Relaxed structures from a DFT study of these cases:
- a 2-atom Pd cluster on 4H-SiC(0001), with one H on each top Si atom
- a single Pd adatom on 4H-SiC(0001), with one H on each top Si atom
- a 3-atom Pd cluster on 4H-SiC(0001), with one H on each top Si atom

They can include metastable forms and reference structures, such as a clean host or a free molecule. Learned potentials proposed many of the starting structures, and made any amorphous part.

A slab (C48H24PdSi48), relaxed in r2SCAN+rVV10 with the first 36 atoms held:
121
Lattice="10.6518 0 0 -5.3259 9.2248 0 0 0 29.3" pbc="T T F"
H 0 0 2
H 5.326 0 2
H 2.663 1.537 2
H 7.989 1.537 2
H 0 3.075 2
H 5.326 3.075 2
H -2.663 4.612 2
H 2.663 4.612 2
H 0 6.15 2
H 5.326 6.15 2
H -2.663 7.687 2
H 2.663 7.687 2
C 0 0 3.098
C 5.326 0 3.098
C 2.663 1.537 3.098
C 7.989 1.537 3.098
C 0 3.075 3.098
C 5.326 3.075 3.098
C -2.663 4.612 3.098
C 2.663 4.612 3.098
C 0 6.15 3.098
C 5.326 6.15 3.098
C -2.663 7.687 3.098
C 2.663 7.687 3.098
Si 3.551 0 3.729
Si 8.876 0 3.729
Si 0.888 1.537 3.729
Si 6.214 1.537 3.729
Si -1.775 3.075 3.729
Si 3.551 3.075 3.729
Si 0.888 4.612 3.729
Si 6.214 4.612 3.729
Si -1.775 6.15 3.729
Si 3.551 6.15 3.729
Si -4.438 7.687 3.729
Si 0.888 7.687 3.729
C 3.549 0 5.62
C 8.878 0 5.616
C 0.887 1.539 5.618
C 6.216 1.533 5.612
C -1.774 3.076 5.62
C 3.551 3.074 5.615
C 0.886 4.612 5.616
C 6.215 4.612 5.615
C 3.551 6.15 5.616
C -1.776 6.151 5.618
C -4.437 7.689 5.616
C 0.888 7.686 5.616
Si 0.001 0.001 6.246
Si 2.662 1.54 6.249
Si 7.991 1.537 6.245
Si 5.329 3.07 6.236
Si -2.664 4.615 6.249
Si 2.661 4.612 6.242
Si -0.001 6.15 6.246
Si 5.328 6.152 6.242
Si 2.663 7.687 6.244
Si 0 9.223 6.245
Si 0.002 3.076 6.25
Si -2.664 7.687 6.25
C 0.001 0.002 8.129
C 2.661 1.542 8.136
C 7.992 1.537 8.127
C 0.004 3.078 8.139
C 5.332 3.065 8.111
C -2.666 4.617 8.136
C 2.661 4.614 8.123
C -0.002 6.149 8.129
C 5.326 6.152 8.123
C -2.667 7.686 8.139
C 2.663 7.688 8.127
C -0.001 9.222 8.127
Si 4.444 4.603 8.727
Si 1.775 0.003 8.769
Si 7.101 0 8.762
Si -0.885 1.539 8.766
Si 4.439 1.535 8.758
Si 1.781 3.084 8.78
Si 7.104 3.073 8.758
Si -0.889 4.614 8.769
Si 1.775 6.152 8.761
Si 7.091 6.15 8.78
Si -0.89 7.686 8.766
Si 4.437 7.689 8.761
C 4.438 1.531 10.649
C 7.107 3.072 10.649
C 4.455 4.584 10.594
C 1.774 0.007 10.663
C 7.1 0.003 10.652
C -0.883 1.542 10.659
C 1.787 3.099 10.691
C -0.893 4.617 10.663
C 1.771 6.158 10.651
C 7.075 6.152 10.691
C -0.893 7.686 10.659
C 4.434 7.695 10.651
Si 5.331 3.066 11.248
Si -0.001 0.003 11.274
Si 2.669 1.544 11.28
Si 7.99 1.537 11.269
Si 0 3.082 11.283
Si 7.981 4.611 11.28
Si 2.698 4.655 11.288
Si 5.272 6.141 11.289
Si -0.001 6.152 11.274
Si -2.669 7.691 11.284
Si 2.662 7.69 11.276
Si 0 9.223 11.269
H 5.324 3.079 12.742
H 5.327 0.002 12.76
H 2.683 1.531 12.771
H 7.987 1.538 12.76
H -0.017 3.077 12.774
H 7.985 4.592 12.772
H 0.007 6.155 12.765
H -2.656 7.703 12.774
H 2.656 7.699 12.776
H 5.319 9.222 12.765
H 2.464 4.58 12.931
H 5.454 6.308 12.933
Pd 3.913 5.524 13.181

A slab (C48H24PdSi48), relaxed in r2SCAN+rVV10 with the first 36 atoms held:
121
Lattice="10.6518 0 0 -5.3259 9.2248 0 0 0 29.3" pbc="T T F"
H 0 0 2
H 5.326 0 2
H 2.663 1.537 2
H 7.989 1.537 2
H 0 3.075 2
H 5.326 3.075 2
H -2.663 4.612 2
H 2.663 4.612 2
H 0 6.15 2
H 5.326 6.15 2
H -2.663 7.687 2
H 2.663 7.687 2
C 0 0 3.098
C 5.326 0 3.098
C 2.663 1.537 3.098
C 7.989 1.537 3.098
C 0 3.075 3.098
C 5.326 3.075 3.098
C -2.663 4.612 3.098
C 2.663 4.612 3.098
C 0 6.15 3.098
C 5.326 6.15 3.098
C -2.663 7.687 3.098
C 2.663 7.687 3.098
Si 3.551 0 3.729
Si 8.876 0 3.729
Si 0.888 1.537 3.729
Si 6.214 1.537 3.729
Si -1.775 3.075 3.729
Si 3.551 3.075 3.729
Si 0.888 4.612 3.729
Si 6.214 4.612 3.729
Si -1.775 6.15 3.729
Si 3.551 6.15 3.729
Si -4.438 7.687 3.729
Si 0.888 7.687 3.729
C 3.55 0 5.616
C 8.876 0.001 5.616
C 0.889 1.539 5.62
C 6.215 1.539 5.616
C -1.774 3.075 5.618
C 3.552 3.075 5.618
C 0.889 4.611 5.616
C 6.215 4.611 5.62
C -1.775 6.149 5.615
C 3.55 6.149 5.616
C 0.888 7.687 5.616
C 6.209 7.687 5.612
Si -0.001 0.001 6.244
Si 5.327 0.002 6.242
Si 2.666 1.538 6.249
Si 7.99 1.539 6.246
Si -2.66 4.612 6.249
Si 2.664 4.612 6.246
Si 0.001 6.148 6.242
Si 5.325 6.149 6.245
Si -2.668 7.688 6.236
Si 2.664 7.688 6.244
Si 0.001 3.077 6.25
Si 5.327 3.073 6.25
C -0.001 0.003 8.127
C 5.329 0.002 8.123
C 2.669 1.538 8.136
C 7.99 1.54 8.129
C 0.002 3.08 8.139
C 5.328 3.071 8.138
C -2.657 4.613 8.136
C 2.664 4.611 8.129
C 0.003 6.15 8.123
C 5.325 6.149 8.127
C -2.674 7.688 8.111
C 2.665 7.688 8.127
Si -0.898 7.688 8.727
Si 1.774 0.002 8.758
Si 7.104 0.001 8.76
Si -0.887 1.541 8.766
Si 4.445 1.53 8.78
Si 1.779 3.075 8.769
Si 7.105 3.077 8.769
Si -0.881 4.622 8.78
Si 4.439 4.611 8.766
Si 7.1 6.15 8.758
Si 1.778 6.151 8.76
Si 4.44 7.688 8.762
C 1.771 0.004 10.649
C 7.112 0.001 10.65
C 7.097 6.147 10.649
C 1.786 6.15 10.65
C -0.92 7.688 10.595
C -0.885 1.544 10.659
C 4.454 1.516 10.691
C 1.783 3.073 10.663
C 7.109 3.078 10.662
C -0.872 4.635 10.691
C 4.441 4.607 10.659
C 4.442 7.688 10.653
Si -2.673 7.688 11.249
Si 0 0.002 11.27
Si 2.666 1.53 11.28
Si 7.993 1.538 11.273
Si 0.007 3.078 11.283
Si 5.333 3.072 11.283
Si -2.66 4.62 11.28
Si 2.667 4.613 11.273
Si 5.326 6.149 11.27
Si 0.021 6.201 11.288
Si 2.665 7.688 11.276
Si 0.02 9.174 11.287
H -2.658 7.688 12.742
H 0.003 0 12.76
H 2.648 1.524 12.771
H 7.99 1.529 12.764
H 0.011 3.061 12.774
H 5.338 3.089 12.774
H 2.664 4.622 12.764
H 7.974 4.627 12.771
H 5.329 6.151 12.76
H 2.674 7.688 12.777
H 5.402 0.188 12.929
H 0.076 5.963 12.929
Pd 0.176 7.688 13.177

A slab (C48H24PdSi48), relaxed in PBEsol with the first 36 atoms held:
121
Lattice="10.6518 0 0 -5.3259 9.2248 0 0 0 29.3" pbc="T T F"
H 0 0 2
H 5.326 0 2
H 2.663 1.537 2
H 7.989 1.537 2
H 0 3.075 2
H 5.326 3.075 2
H -2.663 4.612 2
H 2.663 4.612 2
H 0 6.15 2
H 5.326 6.15 2
H -2.663 7.687 2
H 2.663 7.687 2
C 0 0 3.098
C 5.326 0 3.098
C 2.663 1.537 3.098
C 7.989 1.537 3.098
C 0 3.075 3.098
C 5.326 3.075 3.098
C -2.663 4.612 3.098
C 2.663 4.612 3.098
C 0 6.15 3.098
C 5.326 6.15 3.098
C -2.663 7.687 3.098
C 2.663 7.687 3.098
Si 3.551 0 3.729
Si 8.876 0 3.729
Si 0.888 1.537 3.729
Si 6.214 1.537 3.729
Si -1.775 3.075 3.729
Si 3.551 3.075 3.729
Si 0.888 4.612 3.729
Si 6.214 4.612 3.729
Si -1.775 6.15 3.729
Si 3.551 6.15 3.729
Si -4.438 7.687 3.729
Si 0.888 7.687 3.729
C 3.549 0 5.622
C 8.878 0 5.617
C 0.888 1.539 5.619
C 6.217 1.532 5.613
C -1.774 3.076 5.622
C 3.551 3.074 5.616
C 0.886 4.612 5.616
C 6.215 4.612 5.616
C 3.551 6.149 5.616
C -1.777 6.151 5.619
C -4.437 7.689 5.616
C 0.887 7.686 5.617
Si 0.001 0.001 6.247
Si 7.991 1.536 6.247
Si 5.33 3.069 6.237
Si 2.661 4.611 6.242
Si -0.002 6.149 6.247
Si 5.328 6.152 6.242
Si 2.663 7.688 6.245
Si 0.001 9.223 6.247
Si 2.662 1.54 6.252
Si 0.002 3.076 6.253
Si -2.664 4.615 6.252
Si -2.665 7.686 6.253
C 0.002 0.002 8.131
C 2.661 1.543 8.14
C 7.992 1.535 8.132
C 0.004 3.078 8.143
C 5.333 3.063 8.112
C -2.666 4.617 8.14
C 2.661 4.613 8.123
C -0.003 6.149 8.131
C 5.327 6.153 8.123
C -2.667 7.685 8.143
C 2.663 7.688 8.128
C 0 9.221 8.132
Si 4.444 4.603 8.723
Si 1.775 0.003 8.773
Si -0.885 1.539 8.771
Si 4.44 1.535 8.763
Si 1.781 3.085 8.786
Si 7.103 3.072 8.763
Si -0.89 4.614 8.773
Si 7.09 6.15 8.786
Si 1.774 6.152 8.759
Si -0.89 7.686 8.771
Si 4.438 7.69 8.759
Si 1.776 9.223 8.77
C 4.455 4.583 10.59
C 1.768 6.157 10.648
C 4.436 7.698 10.647
C 1.775 0.008 10.667
C -0.883 1.542 10.664
C 4.44 1.531 10.656
C 1.788 3.1 10.7
C 7.106 3.071 10.656
C -0.894 4.617 10.667
C 7.073 6.151 10.7
C -0.893 7.685 10.664
C 1.777 9.222 10.664
Si -0.001 0.002 11.278
Si 2.67 1.543 11.288
Si 7.991 1.536 11.277
Si -0.001 3.083 11.29
Si 5.33 3.069 11.255
Si 7.981 4.609 11.288
Si 2.7 4.659 11.285
Si 5.268 6.142 11.285
Si -0.001 6.152 11.278
Si -2.669 7.692 11.29
Si 2.668 7.679 11.284
Si 0.001 9.222 11.277
H 5.325 0.001 12.781
H 2.684 1.526 12.791
H 7.989 1.539 12.781
H -0.02 3.078 12.794
H 5.313 3.097 12.762
H 7.988 4.588 12.791
H 0.014 6.152 12.782
H -2.656 7.706 12.794
H 2.683 7.653 12.804
H 5.317 9.214 12.782
H 2.461 4.612 12.961
H 5.428 6.326 12.962
Pd 3.888 5.567 13.154

A slab (C48H24PdSi48), relaxed in rev-vdW-DF2 with the first 36 atoms held:
121
Lattice="10.6518 0 0 -5.3259 9.2248 0 0 0 29.3" pbc="T T F"
H 0 0 2
H 5.326 0 2
H 2.663 1.537 2
H 7.989 1.537 2
H 0 3.075 2
H 5.326 3.075 2
H -2.663 4.612 2
H 2.663 4.612 2
H 0 6.15 2
H 5.326 6.15 2
H -2.663 7.687 2
H 2.663 7.687 2
C 0 0 3.098
C 5.326 0 3.098
C 2.663 1.537 3.098
C 7.989 1.537 3.098
C 0 3.075 3.098
C 5.326 3.075 3.098
C -2.663 4.612 3.098
C 2.663 4.612 3.098
C 0 6.15 3.098
C 5.326 6.15 3.098
C -2.663 7.687 3.098
C 2.663 7.687 3.098
Si 3.551 0 3.729
Si 8.876 0 3.729
Si 0.888 1.537 3.729
Si 6.214 1.537 3.729
Si -1.775 3.075 3.729
Si 3.551 3.075 3.729
Si 0.888 4.612 3.729
Si 6.214 4.612 3.729
Si -1.775 6.15 3.729
Si 3.551 6.15 3.729
Si -4.438 7.687 3.729
Si 0.888 7.687 3.729
C 3.549 0 5.628
C 8.878 0 5.624
C 0.887 1.539 5.626
C 6.216 1.533 5.62
C -1.774 3.076 5.628
C 3.551 3.074 5.623
C 0.886 4.612 5.623
C 6.214 4.612 5.623
C 3.551 6.149 5.624
C -1.776 6.151 5.626
C -4.437 7.689 5.623
C 0.888 7.686 5.624
Si 5.329 3.069 6.25
Si 0.001 0.001 6.26
Si 2.662 1.54 6.263
Si 7.991 1.537 6.258
Si 0.002 3.076 6.265
Si -2.664 4.615 6.263
Si 2.661 4.612 6.256
Si -0.001 6.149 6.26
Si 5.328 6.152 6.256
Si -2.664 7.687 6.265
Si 2.663 7.687 6.258
Si 0 9.223 6.258
C 7.992 1.536 8.148
C 5.332 3.064 8.131
C 2.661 4.614 8.144
C 5.326 6.152 8.144
C 2.663 7.688 8.148
C -0.001 9.222 8.148
C 0.002 0.001 8.15
C 2.661 1.542 8.156
C 0.004 3.078 8.16
C -2.666 4.617 8.156
C -0.002 6.149 8.15
C -2.667 7.686 8.16
Si 1.775 0.003 8.796
Si 7.101 0 8.788
Si -0.885 1.538 8.793
Si 4.439 1.535 8.784
Si 1.78 3.084 8.806
Si 7.104 3.073 8.784
Si -0.89 4.614 8.796
Si 4.444 4.603 8.752
Si 1.774 6.152 8.787
Si 7.091 6.15 8.806
Si -0.889 7.686 8.793
Si 4.437 7.689 8.787
C 4.455 4.585 10.627
C 1.775 0.007 10.696
C 7.1 0.002 10.685
C -0.883 1.542 10.692
C 4.438 1.531 10.682
C 1.787 3.098 10.725
C 7.107 3.072 10.682
C -0.893 4.617 10.696
C 1.771 6.158 10.684
C 7.076 6.152 10.725
C -0.893 7.686 10.692
C 4.434 7.695 10.684
Si -0.001 0.003 11.315
Si 2.669 1.543 11.322
Si 7.99 1.537 11.31
Si -0.001 3.082 11.325
Si 5.331 3.066 11.289
Si 7.982 4.61 11.322
Si 2.697 4.654 11.325
Si 5.274 6.142 11.325
Si -0.002 6.152 11.315
Si -2.668 7.691 11.325
Si 2.662 7.689 11.319
Si 0 9.223 11.31
H 5.327 0.003 12.81
H 2.684 1.529 12.822
H 7.986 1.538 12.81
H -0.018 3.076 12.825
H 5.325 3.076 12.792
H 7.986 4.59 12.822
H 0.005 6.155 12.816
H -2.655 7.704 12.825
H 2.653 7.704 12.827
H 5.32 9.223 12.816
H 2.458 4.582 12.982
H 5.456 6.314 12.983
Pd 3.915 5.521 13.231

A slab (C48H24Pd2Si48), relaxed in r2SCAN+rVV10 with the first 36 atoms held:
122
Lattice="10.6518 0 0 -5.3259 9.2248 0 0 0 29.3" pbc="T T F"
H 0 0 2
H 5.326 0 2
H 2.663 1.537 2
H 7.989 1.537 2
H 0 3.075 2
H 5.326 3.075 2
H -2.663 4.612 2
H 2.663 4.612 2
H 0 6.15 2
H 5.326 6.15 2
H -2.663 7.687 2
H 2.663 7.687 2
C 0 0 3.098
C 5.326 0 3.098
C 2.663 1.537 3.098
C 7.989 1.537 3.098
C 0 3.075 3.098
C 5.326 3.075 3.098
C -2.663 4.612 3.098
C 2.663 4.612 3.098
C 0 6.15 3.098
C 5.326 6.15 3.098
C -2.663 7.687 3.098
C 2.663 7.687 3.098
Si 3.551 0 3.729
Si 8.876 0 3.729
Si 0.888 1.537 3.729
Si 6.214 1.537 3.729
Si -1.775 3.075 3.729
Si 3.551 3.075 3.729
Si 0.888 4.612 3.729
Si 6.214 4.612 3.729
Si -1.775 6.15 3.729
Si 3.551 6.15 3.729
Si -4.438 7.687 3.729
Si 0.888 7.687 3.729
C 3.551 0 5.619
C 0.888 1.538 5.618
C 6.213 1.535 5.616
C 3.549 3.074 5.615
C 8.876 3.073 5.617
C 0.886 4.612 5.617
C 6.214 4.612 5.615
C 3.551 6.149 5.617
C -1.774 6.15 5.618
C -4.436 7.689 5.615
C 0.887 7.686 5.62
C 3.551 9.221 5.617
Si 0.001 -0.001 6.245
Si 5.325 -0.001 6.249
Si 2.664 1.536 6.248
Si 7.989 1.532 6.242
Si -0.002 3.074 6.246
Si 5.323 3.072 6.239
Si -2.663 4.612 6.242
Si 2.661 4.611 6.244
Si 5.328 6.152 6.239
Si -2.662 7.686 6.247
Si 2.661 7.684 6.249
Si 0 6.148 6.251
C 0 -0.001 8.128
C 5.325 -0.001 8.136
C 2.664 1.534 8.134
C 7.988 1.529 8.123
C -0.004 3.074 8.131
C 5.321 3.072 8.117
C 2.661 4.608 8.127
C 7.987 4.611 8.125
C 0.001 6.146 8.141
C 5.33 6.155 8.118
C -2.662 7.685 8.133
C 2.659 7.681 8.136
Si 7.092 3.068 8.741
Si 4.443 4.616 8.74
Si 4.44 1.54 8.777
Si 9.761 1.534 8.762
Si 1.773 3.069 8.761
Si -0.894 4.608 8.769
Si 1.778 6.139 8.778
Si 7.1 6.147 8.761
Si -0.887 7.685 8.771
Si 4.437 7.687 8.76
Si -3.551 9.222 8.768
Si 1.773 9.219 8.768
C 7.089 3.062 10.613
C 4.448 4.638 10.614
C 4.437 7.694 10.647
C 4.44 1.542 10.678
C 9.761 1.536 10.657
C 1.769 3.066 10.651
C -0.899 4.608 10.674
C 1.781 6.13 10.687
C 7.101 6.146 10.662
C -0.886 7.684 10.664
C -3.551 9.221 10.661
C 1.772 9.218 10.666
Si 7.961 4.589 11.244
Si 5.323 0.002 11.288
Si 2.665 1.538 11.288
Si 7.979 1.542 11.254
Si -0.002 3.07 11.274
Si 5.292 3.108 11.344
Si 2.693 4.575 11.263
Si -0.003 6.147 11.286
Si 5.322 6.16 11.266
Si -2.661 7.685 11.278
Si 2.669 7.683 11.28
Si 5.325 9.224 11.271
H 2.632 1.545 12.79
H 7.978 1.583 12.77
H 0.007 3.066 12.767
H 7.949 4.54 12.799
H 2.569 4.614 12.847
H -0.014 6.147 12.778
H 5.308 6.179 12.756
H -2.664 7.682 12.769
H 2.683 7.689 12.772
H -0.003 9.203 12.778
H 5.319 9.221 12.763
Pd 6.563 3.273 13.281
Pd 3.919 3.552 13.311
H 5.189 2.662 14.048

A slab (C48H24Pd2Si48), relaxed in r2SCAN+rVV10 with the first 36 atoms held:
122
Lattice="10.6518 0 0 -5.3259 9.2248 0 0 0 29.3" pbc="T T F"
H 0 0 2
H 5.326 0 2
H 2.663 1.537 2
H 7.989 1.537 2
H 0 3.075 2
H 5.326 3.075 2
H -2.663 4.612 2
H 2.663 4.612 2
H 0 6.15 2
H 5.326 6.15 2
H -2.663 7.687 2
H 2.663 7.687 2
C 0 0 3.098
C 5.326 0 3.098
C 2.663 1.537 3.098
C 7.989 1.537 3.098
C 0 3.075 3.098
C 5.326 3.075 3.098
C -2.663 4.612 3.098
C 2.663 4.612 3.098
C 0 6.15 3.098
C 5.326 6.15 3.098
C -2.663 7.687 3.098
C 2.663 7.687 3.098
Si 3.551 0 3.729
Si 8.876 0 3.729
Si 0.888 1.537 3.729
Si 6.214 1.537 3.729
Si -1.775 3.075 3.729
Si 3.551 3.075 3.729
Si 0.888 4.612 3.729
Si 6.214 4.612 3.729
Si -1.775 6.15 3.729
Si 3.551 6.15 3.729
Si -4.438 7.687 3.729
Si 0.888 7.687 3.729
C 3.551 0 5.615
C 0.887 1.537 5.617
C 6.216 1.539 5.616
C -1.775 3.074 5.617
C 3.551 3.077 5.616
C 0.887 4.611 5.618
C 6.215 4.613 5.617
C -1.774 6.149 5.616
C 3.551 6.15 5.617
C -4.439 7.687 5.616
C 0.888 7.686 5.617
C 3.55 9.223 5.618
Si 0 -0.001 6.247
Si 5.327 0.002 6.242
Si 2.664 1.539 6.242
Si 7.991 1.537 6.247
Si -0.001 3.073 6.248
Si 5.327 3.076 6.244
Si -2.662 4.612 6.246
Si 2.662 4.614 6.247
Si 0 6.149 6.247
Si 5.326 6.15 6.246
Si -2.663 7.686 6.241
Si 2.662 7.685 6.248
C 5.328 0.004 8.121
C 2.666 1.541 8.121
C 7.993 1.536 8.133
C -0.001 3.072 8.134
C 5.328 3.077 8.126
C -2.663 4.612 8.129
C 2.66 4.615 8.133
C -0.003 6.15 8.133
C 5.326 6.149 8.129
C -2.665 7.684 8.12
C 2.661 7.685 8.134
C -5.324 9.222 8.133
Si 7.101 0 8.763
Si -0.883 1.532 8.773
Si 4.44 1.54 8.757
Si 1.776 3.075 8.763
Si 7.102 3.074 8.763
Si -0.89 4.61 8.765
Si 4.437 4.612 8.763
Si -3.551 6.149 8.769
Si 1.769 6.15 8.773
Si -0.894 7.695 8.751
Si 4.438 7.683 8.765
Si -3.54 9.223 8.751
C 1.798 0.003 10.635
C 4.441 1.542 10.649
C -0.896 7.708 10.635
C 7.103 0 10.653
C -0.878 1.524 10.681
C 1.775 3.076 10.654
C 7.103 3.068 10.651
C -0.892 4.606 10.662
C 4.432 4.61 10.651
C 7.095 6.138 10.657
C 1.759 6.151 10.681
C 4.436 7.68 10.662
Si -0.04 6.165 11.25
Si -5.292 9.197 11.25
Si 5.325 0.006 11.262
Si 2.669 1.539 11.262
Si 7.987 1.534 11.276
Si 0.006 3.073 11.279
Si 5.327 3.076 11.268
Si 2.661 4.608 11.276
Si 7.981 4.608 11.283
Si 5.326 6.141 11.283
Si 2.659 7.691 11.279
Si -2.678 7.661 11.361
H 0.002 0.038 12.827
H 5.334 0.006 12.755
H 2.665 1.547 12.756
H 7.977 1.534 12.767
H 0.013 3.085 12.771
H 5.327 3.076 12.758
H 2.666 4.6 12.767
H 7.978 4.569 12.777
H 5.293 6.119 12.777
H 0.033 6.17 12.827
H 2.666 7.704 12.771
Pd -1.553 6.896 13.315
Pd -3.903 8.252 13.315
H -2.958 7.175 14.194

A slab (C48H24Pd2Si48), relaxed in PBEsol with the first 36 atoms held:
122
Lattice="10.6518 0 0 -5.3259 9.2248 0 0 0 29.3" pbc="T T F"
H 0 0 2
H 5.326 0 2
H 2.663 1.537 2
H 7.989 1.537 2
H 0 3.075 2
H 5.326 3.075 2
H -2.663 4.612 2
H 2.663 4.612 2
H 0 6.15 2
H 5.326 6.15 2
H -2.663 7.687 2
H 2.663 7.687 2
C 0 0 3.098
C 5.326 0 3.098
C 2.663 1.537 3.098
C 7.989 1.537 3.098
C 0 3.075 3.098
C 5.326 3.075 3.098
C -2.663 4.612 3.098
C 2.663 4.612 3.098
C 0 6.15 3.098
C 5.326 6.15 3.098
C -2.663 7.687 3.098
C 2.663 7.687 3.098
Si 3.551 0 3.729
Si 8.876 0 3.729
Si 0.888 1.537 3.729
Si 6.214 1.537 3.729
Si -1.775 3.075 3.729
Si 3.551 3.075 3.729
Si 0.888 4.612 3.729
Si 6.214 4.612 3.729
Si -1.775 6.15 3.729
Si 3.551 6.15 3.729
Si -4.438 7.687 3.729
Si 0.888 7.687 3.729
C 3.551 0.001 5.615
C 0.887 1.537 5.618
C 6.216 1.539 5.617
C -1.774 3.074 5.618
C 3.551 3.078 5.617
C 0.887 4.611 5.62
C 6.215 4.613 5.617
C -1.774 6.148 5.616
C 3.55 6.15 5.618
C 0.888 7.686 5.618
C 6.212 7.687 5.616
C 3.55 9.223 5.62
Si 5.328 0.002 6.243
Si 10.651 -0.001 6.248
Si 2.665 1.54 6.243
Si 5.327 3.076 6.247
Si -2.662 4.611 6.247
Si 0 6.149 6.248
Si 5.325 6.15 6.247
Si -2.663 7.686 6.24
Si 7.992 1.537 6.251
Si -0.001 3.072 6.25
Si 2.662 4.614 6.251
Si 2.662 7.685 6.25
C 5.329 0.005 8.123
C 2.666 1.542 8.123
C 7.994 1.536 8.139
C -0.001 3.07 8.139
C 5.328 3.078 8.131
C -2.662 4.61 8.131
C 2.66 4.616 8.139
C -0.003 6.149 8.135
C 5.324 6.149 8.131
C -2.665 7.683 8.118
C 2.66 7.684 8.139
C -5.325 9.221 8.135
Si -0.894 7.695 8.748
Si -3.54 9.223 8.748
Si 7.101 0 8.769
Si -0.883 1.53 8.781
Si 4.44 1.54 8.763
Si 1.776 3.074 8.769
Si 7.103 3.074 8.77
Si -0.89 4.609 8.768
Si 4.437 4.613 8.77
Si 7.1 6.148 8.764
Si 1.767 6.15 8.781
Si 4.437 7.683 8.769
C 1.801 0.001 10.631
C 7.095 6.138 10.649
C -0.899 7.71 10.631
C 7.101 0 10.661
C -0.875 1.518 10.693
C 4.442 1.543 10.656
C 1.776 3.074 10.661
C 7.106 3.072 10.661
C -0.892 4.603 10.664
C 4.434 4.614 10.661
C 1.753 6.151 10.693
C 4.433 7.679 10.664
Si 5.322 0.004 11.27
Si 2.669 1.536 11.27
Si 7.987 1.534 11.286
Si 0.007 3.072 11.286
Si 5.328 3.078 11.277
Si 2.661 4.609 11.286
Si 7.986 4.616 11.29
Si 5.331 6.148 11.29
Si -0.05 6.165 11.258
Si -2.678 7.66 11.341
Si 2.657 7.691 11.286
Si -5.287 9.189 11.258
H 2.655 1.528 12.777
H 7.975 1.533 12.789
H 0.013 3.089 12.791
H 5.327 3.077 12.78
H 2.667 4.598 12.79
H 7.99 4.601 12.801
H 5.317 6.145 12.801
H 2.67 7.705 12.791
H -0.004 9.213 12.777
H 0.006 0.035 12.864
H 0.028 6.171 12.864
Pd -1.567 6.857 13.278
Pd -3.928 8.223 13.278
H -2.973 7.151 14.158

A slab (C48H24Pd2Si48), relaxed in rev-vdW-DF2 with the first 36 atoms held:
122
Lattice="10.6518 0 0 -5.3259 9.2248 0 0 0 29.3" pbc="T T F"
H 0 0 2
H 5.326 0 2
H 2.663 1.537 2
H 7.989 1.537 2
H 0 3.075 2
H 5.326 3.075 2
H -2.663 4.612 2
H 2.663 4.612 2
H 0 6.15 2
H 5.326 6.15 2
H -2.663 7.687 2
H 2.663 7.687 2
C 0 0 3.098
C 5.326 0 3.098
C 2.663 1.537 3.098
C 7.989 1.537 3.098
C 0 3.075 3.098
C 5.326 3.075 3.098
C -2.663 4.612 3.098
C 2.663 4.612 3.098
C 0 6.15 3.098
C 5.326 6.15 3.098
C -2.663 7.687 3.098
C 2.663 7.687 3.098
Si 3.551 0 3.729
Si 8.876 0 3.729
Si 0.888 1.537 3.729
Si 6.214 1.537 3.729
Si -1.775 3.075 3.729
Si 3.551 3.075 3.729
Si 0.888 4.612 3.729
Si 6.214 4.612 3.729
Si -1.775 6.15 3.729
Si 3.551 6.15 3.729
Si -4.438 7.687 3.729
Si 0.888 7.687 3.729
C 3.551 0 5.622
C 0.887 1.537 5.625
C 6.216 1.538 5.623
C -1.775 3.075 5.625
C 3.551 3.077 5.623
C 0.887 4.611 5.626
C 6.214 4.613 5.624
C -1.774 6.149 5.623
C 3.551 6.15 5.625
C -4.439 7.687 5.623
C 0.888 7.686 5.625
C 3.55 9.223 5.626
Si 5.327 0.002 6.255
Si 2.664 1.539 6.255
Si 7.991 1.537 6.261
Si -0.001 3.073 6.262
Si 5.327 3.076 6.258
Si -2.662 4.612 6.26
Si 2.662 4.614 6.261
Si 0 6.149 6.261
Si 5.326 6.15 6.26
Si -2.664 7.686 6.255
Si 2.662 7.685 6.262
Si -5.326 9.224 6.261
C 5.328 0.003 8.142
C 2.665 1.541 8.142
C 5.327 3.076 8.145
C -2.665 7.684 8.141
C 7.993 1.536 8.153
C -0.001 3.072 8.155
C -2.663 4.612 8.151
C 2.66 4.615 8.153
C -0.003 6.149 8.154
C 5.326 6.149 8.151
C 2.661 7.684 8.155
C -5.324 9.221 8.154
Si 7.101 0 8.789
Si -0.884 1.532 8.8
Si 4.44 1.54 8.783
Si 1.776 3.075 8.789
Si 7.102 3.073 8.789
Si -0.891 4.609 8.793
Si 4.437 4.612 8.789
Si -3.55 6.149 8.795
Si 1.769 6.15 8.8
Si -0.894 7.695 8.777
Si 4.437 7.683 8.793
Si -3.54 9.222 8.777
C 1.799 0.002 10.668
C 7.103 -0.001 10.686
C -0.877 1.522 10.715
C 4.442 1.542 10.68
C 1.775 3.076 10.686
C 7.103 3.068 10.684
C -0.893 4.606 10.696
C 4.432 4.61 10.684
C 7.095 6.139 10.692
C 1.758 6.151 10.715
C -0.898 7.708 10.668
C 4.436 7.679 10.696
Si 5.325 0.007 11.304
Si 2.67 1.54 11.304
Si 7.987 1.534 11.317
Si 0.007 3.073 11.32
Si 5.327 3.076 11.307
Si 2.661 4.609 11.317
Si 7.982 4.607 11.325
Si 5.325 6.141 11.325
Si -0.042 6.165 11.293
Si 2.658 7.692 11.32
Si -5.291 9.195 11.293
Si -2.677 7.662 11.398
H 5.336 0.011 12.805
H 7.976 1.534 12.818
H 2.668 1.552 12.805
H 0.014 3.085 12.822
H 5.327 3.076 12.807
H 2.667 4.599 12.818
H 7.975 4.558 12.827
H 5.287 6.11 12.827
H 2.666 7.704 12.822
H -0.007 0.046 12.883
H 0.045 6.166 12.884
Pd -1.549 6.88 13.372
Pd -3.918 8.248 13.372
H -2.961 7.17 14.259
